Computed values

| compound | symmetry | case | functional | remark | result |
|---|---|---|---|---|---|
| Ga4PAs2Sb | R3m | - | PBEsol | - | lowest optical phonon at the zone centre (negative if imaginary) 40.63 cm⁻¹ |
| WTa5 | #65 | - | rev-vdW-DF2 | - | theoretical band gap 0.0 eV |
| HgAu2SiS3Te | #8 | (001) plane strained biaxially by +0.75% | HSE06 | - | volume 27 Å³ per atom |
| AlAuZr | #187 | - | rev-vdW-DF2 | - | density of states within about 0.4 eV of the Fermi level 0.584 states/eV per atom |
| Li2TiO3 (lithium metatitanate) | #65 | - | HSE06 | - | lowest optical phonon at the zone centre (negative if imaginary) -132.9 cm⁻¹ |
| RuBaF6 | #166 | - | r2SCAN | doubtful | mean electron effective mass 7.03 electron masses |
| ordered InSe0.5S0.5 | #8 | -2% [010] uniaxial strain | MACE-MPA-0+D3(BJ) (machine-learned potential) | - | energy relative to the unstrained cell 1.821 meV/atom; uniaxial stress, positive in tension -1.173 GPa |
| CuCaN | #131 | - | TASK | - | mean electron effective mass 0.18 electron masses |
| Lu2Te3 (lutetium(III) telluride) | #11 | - | SevenNet-0 (machine-learned potential) | - | lowest optical phonon at the zone centre (negative if imaginary) 34.10 cm⁻¹ |
| MgSc2Zr | P4mm | - | PBEsol | - | formation energy 0.0 eV per atom |
| Zr3NbCN3 | #25 | - | HSE06 | - | formation energy -1.5 eV per atom |
| In2K3Br5 | #139 | sheared by +3.38% between the [110] and [001] axes | r2SCAN | without LO-TO splitting | highest zone-center phonon frequency 137 cm⁻¹ |